Formula, System, Functional, Remark, Result
"W(110), with half a layer of O in threefold hollows (2×1), after adsorbing 14.2 F per nm²", "reaction 1/2 F2(g) → F(surface), 1.13 nm² cell", rev-vdW-DF2//r2SCAN+rVV10, "r2SCAN+rVV10 missed its lab check; a rebuilt layer, which a real surface needn't reach", "avg. reaction energy, zero to current coverage -3.41 eV; mean reaction energy between 10.6 nm⁻² and this coverage -3.16 eV"
"Si(110), H-capped at every top Si atom, with I in place of 7.2 H per nm²", "reaction H(surface) + HI(g) → I(surface) + H2(g), 1.25 nm² cell", HSE06//r2SCAN+rVV10, "r2SCAN+rVV10 missed its lab check on metals; a rebuilt layer, which a real surface needn't reach", "avg. reaction energy, zero to current coverage -0.37 eV; mean reaction energy between 4.8 nm⁻² and this coverage -0.15 eV"
"Br-for-NH2 exchanged GaN(10-10) at 4.1 per nm², with one NH2 on each top Ga and one H on each top N before the exchange", "reaction NH2(surface) + HBr(g) → Br(surface) + NH3(g), 0.99 nm² cell", r2SCAN+rVV10, not checked against measurements, "avg. reaction energy, zero to current coverage -1.08 eV; mean reaction energy between 2.0 nm⁻² and this coverage -0.96 eV"
"rhodium (100) surface, bare before adsorption, with 13.9 × 10¹⁴ S atoms/cm² adsorbed", "reaction 1/2 S2(g) → S(surface), 1.15 nm² cell", RPBE//r2SCAN+rVV10, "r2SCAN+rVV10 missed its lab check; a rebuilt layer, which a real surface needn't reach; r2SCAN+rVV10's magnetism here may be an artefact", "avg. reaction energy, zero to current coverage -1.75 eV; mean reaction energy between 10.5 nm⁻² and this coverage -0.76 eV"
"initially bare NiSi(010), in the setting Pnma, whose b is the shortest axis, after adsorbing 14.2 N per nm²", "reaction 1/2 N2(g) → N(surface), 1.13 nm² cell", RPBE//r2SCAN+rVV10, "not checked against measurements; a rebuilt layer, which a real surface needn't reach; the starting surface has a lower form", "avg. reaction energy, zero to current coverage -0.31 eV; mean reaction energy between 10.6 nm⁻² and this coverage -0.37 eV"
"diamond(111), with one H on each top C atom, after adsorbing 2.3 H per nm²", "reaction 1/2 H2(g) → H(surface), 0.88 nm² cell", r2SCAN+rVV10, "this method missed its lab check on metals; a rebuilt layer, which a real surface needn't reach", "avg. reaction energy, zero to current coverage 1.09 eV"
"platinum (111) surface, bare before adsorption, with 7.5 × 10¹⁴ I atoms/cm² adsorbed", "reaction 1/2 I2(g) → I(surface), 0.80 nm² cell", r2SCAN+rVV10, "this method missed its lab check; a rebuilt layer, which a real surface needn't reach; r2SCAN+rVV10's magnetism here may be an artefact", mean reaction energy between 5.0 nm⁻² and this coverage -0.64 eV
"VN(100), bare before modification, with each of 6.0 N per nm² replaced by 3 Cl", "reaction N(surface) + 3 HCl(g) → 3 Cl(surface) + NH3(g), 0.67 nm² cell", rev-vdW-DF2//r2SCAN+rVV10, "not checked against measurements; a rebuilt layer, which a real surface needn't reach; its electronic state is in doubt", "avg. reaction energy, zero to current coverage -1.40 eV; mean reaction energy between 3.0 nm⁻² and this coverage -0.47 eV"
"palladium (111) surface, bare before adsorption, with 5.1 × 10¹⁴ F atoms/cm² adsorbed", "reaction HF(g) → F(surface) + 1/2 H2(g), 0.79 nm² cell", RPBE//r2SCAN+rVV10, r2SCAN+rVV10 missed its lab check; its electronic state is in doubt; r2SCAN+rVV10's magnetism here may be an artefact, "avg. reaction energy, zero to current coverage 0.96 eV"
"O-adsorbed GaAs(110) (θ = 26.6 O/nm², initially adsorbate-free surface)", "reaction H2O(g) → O(surface) + H2(g), 1.35 nm² cell", r2SCAN+rVV10, "this method missed its lab check on metals; a rebuilt layer, which a real surface needn't reach", "avg. reaction energy, zero to current coverage 0.03 eV"
"iridium (100) surface, bare before adsorption, with 0.9 × 10¹⁴ Br atoms/cm² adsorbed", "reaction HBr(g) → Br(surface) + 1/2 H2(g), 1.18 nm² cell", r2SCAN+rVV10, this method missed its lab check, "avg. reaction energy, zero to current coverage -1.83 eV"
"S-adsorbed TiN(100) (θ = 16.8 S/nm², initially adsorbate-free surface)", "reaction 1/2 S2(g) → S(surface), 0.71 nm² cell", r2SCAN+rVV10, "not checked against measurements; a rebuilt layer, which a real surface needn't reach; the slab may be too thin", "avg. reaction energy, zero to current coverage -0.94 eV; mean reaction energy between 11.2 nm⁻² and this coverage -0.33 eV"
"monolayer-H-terminated 4H-SiC(000-1), one H per surface C atom, after adsorbing 2.0 H per nm²", "reaction H(g) → H(surface), 0.98 nm² cell", rev-vdW-DF2//r2SCAN+rVV10, "r2SCAN+rVV10 missed its lab check on metals; a rebuilt layer, which a real surface needn't reach; on the hexagonally stacked one of this polytype's two terraces", "avg. reaction energy, zero to current coverage -2.09 eV"
"initially bare α-quartz SiO2(0001), closed by siloxane bridges, after replacing 2.8 O per nm² by 2 Cl each", "reaction O(surface) + 2 HCl(g) → 2 Cl(surface) + H2O(g), 1.44 nm² cell", (RPA+rSE)@PBEsol//r2SCAN+rVV10, "not checked against measurements; a rebuilt layer, which a real surface needn't reach", "avg. reaction energy, zero to current coverage -0.21 eV"
"fluorinated α-Al2O3(0001), with 15.3 bridging F per nm², after adsorbing 5.8 HF per nm²", "reaction HF(g) → HF(surface, split or whole), 1.37 nm² cell", RPBE//r2SCAN+rVV10, "not checked against measurements; a rebuilt layer, which a real surface needn't reach", "avg. reaction energy, zero to current coverage -0.50 eV; mean reaction energy between 4.4 nm⁻² and this coverage -0.39 eV"
"initially bare anatase TiO2(001), after replacing 7.0 O per nm² by 2 F each", "reaction O(surface) + F2(g) → 2 F(surface) + 1/2 O2(g), 1.28 nm² cell", rev-vdW-DF2//r2SCAN+rVV10, not checked against measurements; the starting surface has a lower form, "avg. reaction energy, zero to current coverage -4.67 eV"
"Ge(100) 2×1 with both atoms of every dimer bearing one H, and Br in place of 4.7 H per nm²", "reaction H(surface) + 1/2 Br2(g) → Br(surface) + 1/2 H2(g), 1.28 nm² cell", r2SCAN+rVV10, this method missed its lab check on metals, "avg. reaction energy, zero to current coverage -1.35 eV"
"Cl-adsorbed ZrN(100) (θ = 9.5 Cl/nm², initially adsorbate-free surface)", "reaction Cl(g) → Cl(surface), 0.84 nm² cell", RPBE//r2SCAN+rVV10, not checked against measurements, "avg. reaction energy, zero to current coverage -3.46 eV"
"copper (100) surface, bare before adsorption, with 3.9 × 10¹⁴ S atoms/cm² adsorbed", "reaction 1/2 S2(g) → S(surface), 1.01 nm² cell", RPBE//r2SCAN+rVV10, r2SCAN+rVV10 missed its lab check, "avg. reaction energy, zero to current coverage -2.04 eV; mean reaction energy between 1.0 nm⁻² and this coverage -2.06 eV"
"Cl-adsorbed InP(110) (θ = 4.1 Cl/nm², initially adsorbate-free surface)", "reaction 1/2 Cl2(g) → Cl(surface), 1.47 nm² cell", HSE06//r2SCAN+rVV10, "r2SCAN+rVV10 missed its lab check on metals; a rebuilt layer, which a real surface needn't reach", mean reaction energy between 2.7 nm⁻² and this coverage -1.73 eV
"cobalt (0001) surface, bare before adsorption, with 14.3 × 10¹⁴ H atoms/cm² adsorbed", "reaction H(g) → H(surface), 0.63 nm² cell", r2SCAN+rVV10, this method missed its lab check, "avg. reaction energy, zero to current coverage -2.90 eV"
"rearranged form of bare C54-TiSi2(001), after adsorbing 7.7 S per nm²", "reaction S(g) → S(surface), 1.57 nm² cell", rev-vdW-DF2//r2SCAN+rVV10, "not checked against measurements; a rebuilt layer, which a real surface needn't reach", "avg. reaction energy, zero to current coverage -4.96 eV"
"monolayer MoS2, after adsorbing 8.6 Cl per nm²", "reaction 1/2 Cl2(g) → Cl(surface), 1.40 nm² cell", HSE06//r2SCAN+rVV10, "not checked against measurements; a rebuilt layer, which a real surface needn't reach; its electronic state is in doubt", "avg. reaction energy, zero to current coverage 0.32 eV; mean reaction energy between 2.9 nm⁻² and this coverage 0.08 eV"
"silver (111) surface, bare before adsorption, with 3.5 × 10¹⁴ H atoms/cm² adsorbed", "reaction 1/2 H2(g) → H(surface), 0.86 nm² cell", r2SCAN+rVV10, this method missed its lab check, "avg. reaction energy, zero to current coverage 0.08 eV; mean reaction energy between 1.2 nm⁻² and this coverage 0.07 eV"
"tantalum (110) surface, bare before adsorption, with 1.1 × 10¹⁴ Cl atoms/cm² adsorbed", "reaction Cl(g) → Cl(surface), 0.92 nm² cell", rev-vdW-DF2//r2SCAN+rVV10, r2SCAN+rVV10 missed its lab check, "avg. reaction energy, zero to current coverage -4.77 eV"
"niobium (110) surface, bare before adsorption, with 1.1 × 10¹⁴ I atoms/cm² adsorbed", "reaction 1/2 I2(g) → I(surface), 0.92 nm² cell", r2SCAN+rVV10, this method missed its lab check, "avg. reaction energy, zero to current coverage -3.26 eV"
Si0.5Ge0.5(100)-p(2×2) buckled dimers + 4.9 H/nm² (adsorbed on the bare surface), "reaction H(g) → H(surface), 1.23 nm² cell", r2SCAN+rVV10, this method missed its lab check on metals; one random arrangement of the alloy, "avg. reaction energy, zero to current coverage -3.17 eV"
"fluorinated m-ZrO2 (001) surface, bridging F density 7.5 nm⁻², following replacement of 5.6 O nm⁻² at 2 F per O", "reaction O(surface) + F2(g) → 2 F(surface) + 1/2 O2(g), 1.07 nm² cell", r2SCAN+rVV10, not checked against measurements, "avg. reaction energy, zero to current coverage -4.72 eV"
"initially bare tetragonal SrTiO3(001), SrO-ended, after replacing 5.0 O per nm² by 2 F each", "reaction O(surface) + F2(g) → 2 F(surface) + 1/2 O2(g), 1.21 nm² cell", HSE06//r2SCAN+rVV10, "not checked against measurements; a rebuilt layer, which a real surface needn't reach", "avg. reaction energy, zero to current coverage -5.79 eV"
"initially bare α-MoO3(010), after replacing 1.5 O per nm² by S", "reaction O(surface) + 1/2 S2(g) → S(surface) + 1/2 O2(g), 1.29 nm² cell", HSE06//r2SCAN+rVV10, not checked against measurements; the slab may be too thin, "avg. reaction energy, zero to current coverage 1.60 eV"
initially clean Cu2O(111) with 2.4 adsorbed HCl molecules per nm², "reaction HCl(g) → HCl(surface, split or whole), 1.24 nm² cell", RPBE//r2SCAN+rVV10, "not checked against measurements; a rebuilt layer, which a real surface needn't reach", "avg. reaction energy, zero to current coverage -1.46 eV; mean reaction energy between 0.8 nm⁻² and this coverage -1.21 eV"
"rearranged form of fluorinated hexagonal La2O3(0001), with F, after replacing 2.5 O per nm² by 2 F each", "reaction O(surface) + F2(g) → 2 F(surface) + 1/2 O2(g), 1.20 nm² cell", RPBE//r2SCAN+rVV10, "not checked against measurements; a rebuilt layer, which a real surface needn't reach", "avg. reaction energy, zero to current coverage -4.64 eV"